First-principles data

| Crystal | Space group | Case | Functional | Calculated band gap [eV] | measured |
|---|---|---|---|---|---|
| In5As2Sb3 | Imm2 | -4.5% biaxial strain in the (001) plane, other dimensions held | HISS | 0.8 | unstrained InAs0.4Sb0.6 (alloy, F-43m): optical gap 0.1 eV (298 K, approximate composition of gap minimum; may be raised by Moss-Burstein shift, optical absorption) |
| ZnIn$_2$SnN$_4$ | I$\bar{4}$, #82 | +4.5% shear strain between [100] and [001] | HSE06 | 0.7 | - |